Calculated properties

RPBE+D3 run on LiBiCl4, free-standing 2D crystal finished: electron affinity = 4.31 eV
SCAN run on WSSe, free-standing 2D crystal, +1.5% equibiaxial in-plane strain (remark: doubtful) finished: electron affinity = 4.52 eV
HSEsol run on PtSe2, sheet, +0.5% uniaxial strain in its plane, at right angles to a shortest lattice vector finished: electron affinity = 4.31 eV
DFT-r2SCAN run on In2SeS, free-standing 2D crystal (remark: doubtful) finished: electron affinity = 4.42 eV
DFT-HSE06 run on In2SbI, free-standing 2D crystal (remark: doubtful) finished: electron affinity = 2.43 eV
DFT-PBEsol run on CrCl3, free-standing 2D crystal, -1.5% equibiaxial in-plane strain finished: electron affinity = 4.65 eV
DFT (LDA) run on TiPtS3Se, free-standing 2D crystal, at the lattice parameters of SnPtS3Se (remark: doubtful) finished: electron affinity = 5.64 eV
DFT-PBEsol run on HfSSe, free-standing 2D crystal finished: electron affinity = 5.03 eV
DFT-PBEsol run on ScBiSb2Se6, sheet (remark: doubtful) finished: electron affinity = 5.03 eV
r2SCAN+D3(BJ) run on BiSbSeTe2, free-standing 2D crystal (remark: doubtful) finished: electron affinity = 4.26 eV
HSE06@PBE run on InSbSeTe2, free-standing 2D crystal (remark: doubtful) finished: electron affinity = 4.25 eV
HSEsol run on In2TeSe, free-standing 2D crystal, +0.75% equibiaxial in-plane strain (remark: doubtful) finished: electron affinity = 4.17 eV
DFT-PBE run on GeSb2Te4, sheet, +4% uniaxial strain along a shortest lattice vector, other dimensions held (remark: doubtful) finished: electron affinity = 4.60 eV
SCAN run on HfPtS2Se2, free-standing 2D crystal (remark: doubtful) finished: electron affinity = 5.07 eV
DFT-PBEsol run on Tl4O3, sheet, +2% biaxial strain in its plane finished: electron affinity = 3.66 eV
revPBE+D3(BJ) run on LaOBiS2, free-standing 2D crystal finished: electron affinity = 4.21 eV
DFT-PBE run on MgCdCl4, sheet, on the lattice of MgZnCl4 finished: electron affinity = 3.53 eV
PW91 run on ZrSe2, free-standing 2D crystal finished: electron affinity = 5.15 eV
DFT-r2SCAN run on TiSn3S8, sheet, on the lattice of ZrSn3S8 finished: electron affinity = 6.03 eV
DFT-r2SCAN run on WS2, free-standing 2D crystal, +2% equibiaxial in-plane strain finished: electron affinity = 4.39 eV
r2SCAN+rVV10 run on ZrS2, free-standing 2D crystal, uniaxial Δa/a0 = +4% at fixed transverse dimensions, with a the shortest lattice vector finished: electron affinity = 5.16 eV
DFT-PBEsol run on In4Se3S, sheet (remark: doubtful) finished: electron affinity = 4.46 eV
PBE+D4 run on BiInSe3, free-standing 2D crystal, +1.6% equibiaxial in-plane strain (remark: doubtful) finished: electron affinity = 5.15 eV
DFT-PBE run on SnPbSSe, free-standing 2D crystal, +1.5% equibiaxial in-plane strain (remark: doubtful) finished: electron affinity = 2.94 eV